First-principles data

At the a search for surface states (r²SCAN) level, orthorhombic AsZn (remark: may differ on a face or cut of like energy) shows a calculated extent of unoccupied surface states into the band gap of 0.00 eV, a calculated energy by which filled surface states extend into the bandgap of 0.00 eV and a calculated total extent of surface states into the band gap of 0.00 eV.

According to a search for surface states (r²SCAN), Ca3Al3NbSi2O14 (space group P321) has a calculated extent of unoccupied surface states into the band gap of 0.00 eV, a calculated energy by which filled surface states extend into the bandgap of 1.10 eV and a calculated total extent of surface states into the band gap of 1.10 eV.

At the a search for surface states (r²SCAN) level, tetragonal BCu2InS4 (space group I-4, tetragonal) shows a calculated extent of unoccupied surface states into the band gap of 0.00 eV, a calculated energy by which filled surface states extend into the bandgap of 0.00 eV and a calculated total extent of surface states into the band gap of 0.00 eV.

According to a search for surface states (r²SCAN+rVV10), B1 PbSe has a calculated extent of unoccupied surface states into the band gap of 0.00 eV, a calculated energy by which filled surface states extend into the bandgap of 0.00 eV and a calculated total extent of surface states into the band gap of 0.00 eV.

According to a search for surface states (r²SCAN), Ca2BiO2(AsO4) (space group Cmc21) (remark: may differ on a face or cut of like energy) has a calculated extent of unoccupied surface states into the band gap of 0.21 eV, a calculated energy by which filled surface states extend into the bandgap of 0.00 eV and a calculated total extent of surface states into the band gap of 0.21 eV.

According to a search for surface states (r²SCAN), chalcopyrite BeP2Sn (remark: may differ on a face or cut of like energy) has a calculated extent of unoccupied surface states into the band gap of 0.41 eV, a calculated energy by which filled surface states extend into the bandgap of 0.00 eV and a calculated total extent of surface states into the band gap of 0.41 eV.

At the a search for surface states (r²SCAN+rVV10) level, B1 PbTe shows a calculated extent of unoccupied surface states into the band gap of 0.00 eV, a calculated energy by which filled surface states extend into the bandgap of 0.06 eV and a calculated total extent of surface states into the band gap of 0.06 eV.

At the a search for surface states (r²SCAN+rVV10) level, tetragonal AgInMg2Te4 (space group I-42m, tetragonal) (remark: may differ on a face or cut of like energy) shows a calculated extent of unoccupied surface states into the band gap of 0.00 eV, a calculated energy by which filled surface states extend into the bandgap of 0.08 eV and a calculated total extent of surface states into the band gap of 0.08 eV.

According to a search for surface states (r²SCAN), rhombohedral Pb4S4SnTe (space group R3m, rhombohedral) (remark: may differ on a face or cut of like energy; a narrow gap among heavy atoms, without spin-orbit coupling) has a calculated extent of unoccupied surface states into the band gap of 0.00 eV, a calculated energy by which filled surface states extend into the bandgap of 0.00 eV and a calculated total extent of surface states into the band gap of 0.00 eV.

At the a search for surface states (r²SCAN) level, monoclinic O8W2Zr (space group C2/c, monoclinic) (remark: may differ on a face or cut of like energy) shows a calculated extent of unoccupied surface states into the band gap of 0.00 eV, a calculated energy by which filled surface states extend into the bandgap of 0.26 eV and a calculated total extent of surface states into the band gap of 0.26 eV.

At the a search for surface states (r²SCAN) level, cubic Ga3InN4 (space group P-43m, cubic) shows a calculated extent of unoccupied surface states into the band gap of 0.00 eV, a calculated energy by which filled surface states extend into the bandgap of 0.12 eV and a calculated total extent of surface states into the band gap of 0.12 eV.

At the a search for surface states (r²SCAN) level, tetragonal Ba3O7Sn2 (space group I4/mmm, tetragonal) shows a calculated extent of unoccupied surface states into the band gap of 0.00 eV, a calculated energy by which filled surface states extend into the bandgap of 0.11 eV and a calculated total extent of surface states into the band gap of 0.11 eV.

At the a search for surface states (r²SCAN) level, monoclinic CdCu2S2Se2Si (space group C2, monoclinic) shows a calculated extent of unoccupied surface states into the band gap of 0.00 eV, a calculated energy by which filled surface states extend into the bandgap of 0.00 eV and a calculated total extent of surface states into the band gap of 0.00 eV.

At the a search for surface states (r²SCAN) level, orthorhombic BaO5Zr2 (space group Pnma, orthorhombic) (remark: may differ on a face or cut of like energy) shows a calculated extent of unoccupied surface states into the band gap of 0.00 eV, a calculated energy by which filled surface states extend into the bandgap of 0.23 eV and a calculated total extent of surface states into the band gap of 0.23 eV.

At the a search for surface states (r²SCAN+rVV10) level, tetragonal In2MgTe4 (space group I-4, tetragonal) (remark: may differ on a face or cut of like energy) shows a calculated extent of unoccupied surface states into the band gap of 0.00 eV, a calculated energy by which filled surface states extend into the bandgap of 0.51 eV and a calculated total extent of surface states into the band gap of 0.51 eV.

At the a search for surface states (r²SCAN) level, tetragonal O7Sr3Zr2 (space group I4/mmm, tetragonal) shows a calculated extent of unoccupied surface states into the band gap of 0.08 eV, a calculated energy by which filled surface states extend into the bandgap of 0.00 eV and a calculated total extent of surface states into the band gap of 0.08 eV.